PET-OMAD-S+D3(BJ) (machine-learned potential) run on SrPbMgH6 (P3m1) finished: atomic volume = 11 Å3/atom